First-principles data

When a Ba2NF(10-14) (R-3m)/BaTiO3(100) (Amm2) junction is calculated with r2SCAN+rVV10 with HSE06 band edges, the barrier height for holes going from Ba2NF to BaTiO3 is 1.87 eV and the barrier height for electrons going from BaTiO3 to Ba2NF is 0.20 eV.

We ran r2SCAN+rVV10 with HSE06 band edges on AlInN2(110) (Pmc2_1) [wurtzite (10-10)] with an Y5Ge3(10-10) (P6_3/mcm) overlayer (remark: this method failed a lab check: a barrier's change between two metals on one substrate) and found that its n-type Schottky barrier is 0.04 eV and its p-type Schottky barrier is 2.48 eV.

When ZrH2(101) (I4/mmm) deposited on GeO2(100) (P4_2/mnm) is calculated with r2SCAN+rVV10 (remark: this method failed a lab check: work of separation), the ideal work of separation is 1.90 J/m2.

We ran DFT-r2SCAN on the NiSi2/Si(001) contact, with Bi segregated at the interface and found that its areal energy density of the interface is 0.97 J/m2.

When CdZnTe2(100) (P-4m2) [zincblende (110)] with a MoP(10-11) (P-6m2) overlayer is calculated with r2SCAN+rVV10 with HSE06 band edges (remark: this method failed a lab check: a barrier's change between two metals on one substrate), the n-type Schottky barrier is 1.29 eV and the p-type Schottky barrier is 0.24 eV.

We ran r2SCAN+rVV10 on Ni3S2(01-12) (R32) deposited on Bi2O2Se(103) (I4/mmm) (remark: this method failed a lab check: work of separation) and found that its ideal work of separation is 1.27 J/m2.

We ran r2SCAN+rVV10 on ZrO2(101) (P4_2/nmc) deposited on Ba4Ta2O9(0001) (P6_3/m) and found that its ideal work of separation is 0.34 J/m2, its shortest nearest-neighbour distance across the interface is 2.96 Å and its interface dipole Δ is 0.11 eV.

When an a-SiO2/largely crystalline HfO2 stack with a dipole layer of 50% Y/50% Zr oxide is calculated with r2SCAN with HSE06's opening (remark: a learned potential made the glass), the theoretical VBM-to-CBM gap of the slab is 5.022 eV.

When Zn in place of Ge or Si at the interface of Ge on Si(110) (0.8×10¹⁴ per cm²) is calculated with DFT-r2SCAN, the segregation energy relative to bulk silicon is -0.89 eV and the segregation energy relative to bulk germanium is 0.10 eV.

We ran r2SCAN+rVV10 with HSE06 band edges on a Ba2ZrS4(001) (I4/mmm)/Cu3TaSe4(100) (P-43m) junction and found that its barrier height for holes going from Ba2ZrS4 to Cu3TaSe4 is -0.24 eV and its barrier height for electrons going from Cu3TaSe4 to Ba2ZrS4 is -1.27 eV.

We ran r2SCAN+rVV10 on W2C(101) (Pbcn) deposited on MgI2(0001) (P-3m1) and found that its shortest nearest-neighbour distance across the interface is 2.89 Å and its interface dipole Δ is 1.27 eV.

We ran r2SCAN+rVV10 on the ZnF2(110)/Pb(111) interface (remark: this method failed a lab check: a work of adhesion's change between two substrates) and found that its ideal work of separation is 0.42 J/m2, its adhesion work (no more than twice the surface energy of the metal) is 0.42 J/m2 and its Young contact angle θY is 95 °.

We ran r2SCAN+rVV10 on HgCdTe2(100) (P-4m2) [zincblende (110)] deposited on Sr2ZnN2(001) (I4/mmm) and found that its ideal work of separation is 0.56 J/m2, its shortest nearest-neighbour distance across the interface is 2.18 Å and its interface dipole Δ is 2.19 eV.

When Ta2Te3(20-1) (C2/m) deposited on BeTe(110) (F-43m) is calculated with r2SCAN+rVV10 (remark: this method failed a lab check: work of separation), the ideal work of separation is 0.21 J/m2.

We ran r2SCAN+rVV10 with HSE06 band edges on a Ba2SnO4(001) (I4/mmm)/PbCl2(100) (Pnma) junction and found that its barrier height for holes going from Ba2SnO4 to PbCl2 is 3.29 eV.

We ran r2SCAN with HSE06 band edges on the NiSi/Si(111) contact, with Be segregated at the interface (remark: this method failed its lab check) and found that its n-type Schottky barrier is 0.60 eV and its p-type Schottky barrier is 0.52 eV.

When a Sr0.5Pb0.5HfO3/SrZr0.5Hf0.5O3 heterostructure, coherently strained to (001)-oriented SrZr0.5Hf0.5O3 is calculated with a dielectric-dependent hybrid+SOC (remark: this method failed a lab check: barrier for electrons), the barrier height for electrons going from Sr0.5Pb0.5HfO3 to SrZr0.5Hf0.5O3 is 0.682 eV.

We ran r2SCAN+rVV10 on GaSb(110) (F-43m) deposited on InGaAs2(100) (P-4m2) [zincblende (110)] and found that its work of separation W_sep is 1.48 J/m2, its smallest atom-to-atom distance between the two slabs is 2.44 Å and its interface dipole Δ is -0.17 eV.

We ran r2SCAN+rVV10 on Ta2C(01-11) (P-3m1) deposited on PdSe(110) (P4_2/mbc) (remark: this method failed a lab check: work of separation) and found that its ideal work of separation is 2.45 J/m2.

When an a-Ta0.6Ge0.4O2.3/4H-SiC gate stack is calculated with r2SCAN with hybrid band edges (remark: a learned potential made the glass; this method failed a lab check: barrier for electrons), the conduction-band offset ΔEc (Ta0.6Ge0.4O2.3 minus 4H-SiC) is 0.631 eV.

When the Rh2Ge/Cd2SeTe(110) contact is calculated with DFT-r2SCAN, the areal energy density of the interface is 1.03 J/m2.

When the Pd5B2/Ge(001) contact is calculated with r2SCAN with HSE06 band edges (remark: this method failed its lab check), the n-type Schottky barrier is 0.63 eV and the p-type Schottky barrier is 0.02 eV.

We ran r2SCAN+rVV10 with HSE06 band edges on a MgAl2O4(111) (Fd-3m)/AlGa3N4(010) (Cm) [wurtzite (11-20)] junction and found that its barrier height for holes going from MgAl2O4 to AlGa3N4 is -1.45 eV and its barrier height for electrons going from AlGa3N4 to MgAl2O4 is 2.09 eV.

We ran r2SCAN+rVV10 with HSE06 band edges on Fm-3m PbS(100) on P-4m2 AlInAs2(001) [zincblende (100)] and found that its barrier height for holes going from PbS to AlInAs2 is 0.09 eV.